Computed values

(101) surface of α-cristobalite SiO₂ with 4.9 Q³ silanols/nm², band of the rock of CH2 bonded to two C (the 4th highest in wavenumber of 5 such; one mode per cell) at the reacting site after the step O-H* + Ir(EtCp)(cod) → O-Ir(cod)* + EtCpH (cod = 1,5-cyclooctadiene), supercell cross-section 1.6 nm² by r2SCAN+rVV10 (remark: not checked against measurements; the product may have lower forms) → IR intensity per cell from the dynamic dipole normal to the surface 0.1 km/mol